According to DD-RSH-CAM with spin-orbit coupling, SrB4S7 (Pmn21, orthorhombic) has a theoretical lowest direct band-to-band transition energy minus band gap in DD-RSH-CAM of 0.00 eV.

At the PBEsol level, Sc4SiSe3 (I4/mmm, tetragonal) shows an average volume per atom of 19.7 Å^3/atom.

According to r²SCAN, LiGaTiGeO6 (P1, triclinic) has a static k value of 13.5.

According to r²SCAN, MgAl4Ti5N10 (P3m1, trigonal) has a crystal density of 4.28 g/cm³, a decomposition energy (negative if stable) of 46 meV per atom, a cohesive energy Ec of 6.08 eV/atom and a DOS(EF) of 0.24 per eV per atom.

At the HSE06, with r2SCAN's spin-orbit correction level, Al4As2S3 (Cc, monoclinic) (wavelength: 266, thickness: 1200, diameter: 40, bias: 3, gap: HSE06, bands: semilocal) shows a theoretical bandgap of the photodiode absorber of 2.81 eV.

According to r²SCAN, Ba3GeO (Pnma, orthorhombic) has a modulus of elasticity in shear of 22 GPa and a modulus of elasticity of 56 GPa.

According to r2SCAN+rVV10, CuAsTe2 (C2/m, monoclinic) has a magnetic moment of 0.00 Bohr magnetons per atom.

At the r2SCAN+rVV10 level, CaSnSCl2 (Imm2, orthorhombic) shows a formation energy of -1.69 eV/atom.